Crystal & Symmetry & Case & Theory & Remark & Result \\
\hline
Fe3Co & Cmmm & (010) surface, 6.0 Å film & PBE & - & N(E) within ~0.2 eV of E$_F$ 0.912 states/eV per atom; spin polarization near the Fermi level -58.34 %; maximum spin magnetic moment on a single atom 2.739 μ_B \\
WTiN(11$\bar{2}$0) slab & P3m1 & 7.5 Å film & PBE & - & N(E) within ~0.2 eV of E$_F$ 0.684 states/eV per atom \\
Al5N3As2 & I-4m2 & (100) surface, 5.3 Å film & vdW-DF & - & N(E) within ~0.2 eV of E$_F$ 0.102 states/eV per atom \\
Al$_6$ThLu(11$\bar{2}$0) slab & P$\bar{6}$m2 & 12.6 Å film & r2SCAN & - & N(E) within ~0.2 eV of E$_F$ 0.437 states/eV per atom \\
MoW(0 1 0) slab & Cmmm & 4.4 Å film & RPBE & - & N(E) within ~0.2 eV of E$_F$ 0.992 states/eV per atom \\
B19 TiAu & Pmma & (110) surface, 6.1 Å film & RPBE & - & N(E) within ~0.2 eV of E$_F$ 1.036 states/eV per atom; spin polarization near the Fermi level 20.67 %; maximum spin magnetic moment on a single atom 0.862 μ_B \\
D022 Al$_3$Nb & I4/mmm & - & PBEsol & - & N(E) within ~0.2 eV of E$_F$ 0.133 states/eV per atom \\
WC-type NbN & P$\bar{6}$m2 & - & PBE & - & N(E) within ~0.2 eV of E$_F$ 0.123 states/eV per atom \\
Cu3Au-type Ni$_3$Pt(1 1 1) slab & - & 10.6 Å film & LDA & doubtful & N(E) within ~0.2 eV of E$_F$ 1.901 states/eV per atom \\
SnCuO$_2$ & P4mm & free-standing 2D crystal, 2 layers & PBE+D3 & doubtful & N(E) within ~0.2 eV of E$_F$ 0.329 states/eV per atom \\
TiVO4 & Cmmm & - & r2SCAN & - & N(E) within ~0.2 eV of E$_F$ 0.447 states/eV per atom; spin polarization near the Fermi level 100 %; maximum spin magnetic moment on a single atom 1.015 μ_B \\
Nb$_2$Ta$_2$CN$_3$ & C2/m & - & PBEsol & - & N(E) within ~0.2 eV of E$_F$ 0.307 states/eV per atom \\
CuCo$_2$(0 0 1) slab & P2/m & 6.1 Å film & r2SCAN+rVV10 & - & N(E) within ~0.2 eV of E$_F$ 0.696 states/eV per atom; spin polarization near the Fermi level -59.27 %; maximum spin magnetic moment on a single atom 1.963 μ_B \\
LaSr(11$\bar{2}$0) slab & P$\bar{6}$m2 & 11.6 Å film & PBE+D3(BJ) & - & N(E) within ~0.2 eV of E$_F$ 1.911 states/eV per atom \\
1T-TaSe$_2$ & - & free-standing 2D crystal, 1 layer & rev-vdW-DF2 & - & N(E) within ~0.2 eV of E$_F$ 0.620 states/eV per atom \\
TaGe$_2$(0001) slab & P6$_2$22 & 6.7 Å film & PBEsol & - & N(E) within ~0.2 eV of E$_F$ 0.942 states/eV per atom \\